DFT results

PBE0-D3(BJ)//ωB97X-D3(BJ) gives the gas-phase dissociation Ti(OMe)3(OSiMe3) → Ti(OMe)3 + OSiMe3 (remark: not checked against measurements) a bond dissociation energy at 0 K of 4.67 eV.